Calculated properties

Within PET-OMat-S (machine-learned potential), Mg3 S2 Se1 Te1 Zn1 in Pmm2 (Pmm2 order with 29% unlike pairs) is found to have an energy relative to the Pmm2 order with 57% unlike pairs of -2.561 meV/atom.
Mo2ReSnS8 in Pm was studied in HSE06+D3(BJ) (remark: doubtful: it includes the strain energy of another functional's geometry), where its energy relative to the Pmm2 order with 57% unlike pairs equals -9.823 meV/atom.